When the (1 0 0) face of Zr8O3N (P2/m) is calculated with r²SCAN, the E_surf is 1.79 J m⁻². When the (1 1 2) face of Ga4SiSb2Te (I-42m) is calculated with r²SCAN+rVV10 (remark: may be polar), the E_surf is 0.78 J m⁻². When ordered CuGaSe1.5S0.5 (C2) is calculated with strained cells' levels (r²SCAN, without spin-orbit coupling), the valence-band deformation potential is 1.8 eV. We ran rev-vdW-DF2 on CuNbTe2 (P21/m) and found that its atomic volume is 22.4 Å³ per atom. When ordered ZnSiAs0.5P1.5 (C2) is calculated with HSEsol, the calculated energy gap is 1.78 eV. When ZnBaGeSe4 (Ama2) is calculated with r²SCAN, for one domain at 0 K, the absolute c-axis piezoelectric strain coefficient d33 is 0.0 pC/N. We ran r²SCAN+U on Cu2NiGeO5 (C2/m) and found that its volumetric mass density is 5.31 g/cm³ and its decomposition energy (negative if stable) is 44 meV/atom. When iron aluminum germanide (Fe3Al2Ge) (P63/mmc) is calculated with r²SCAN, the formation energy is -0.14 eV per atom. When Li2TiSiO5 (P4/nmm) is calculated with r²SCAN+U, the atomic volume is 10.1 Å³ per atom. When Na3Ag3Ga8 intermetallic (Immm) is calculated with r²SCAN with the coupling to phonons, the Sommerfeld constant γ from r2SCAN is 14.53 mJ/(mol K²). When the (1 0 1) face of potassium thorium oxide (K4ThO4) (P-1) is calculated with r²SCAN (remark: perhaps lowered by a distortion), the E_surf is 0.30 J m⁻². When calcium magnesium hydride (CaMg2H6) (P4/mmm) is calculated with r²SCAN+rVV10, the bulk modulus K is 47 GPa.